## monoclinic VHfO4(010) (#13), film thickness 15.3 Å
DFT (PBEsol) results
total magnetic moment per atom: 0.17 Bohr magnetons per atom

## orthorhombic FeGdC2 (#38)
DFT (r2SCAN) results
total magnetic moment per atom: 2.22 Bohr magnetons per atom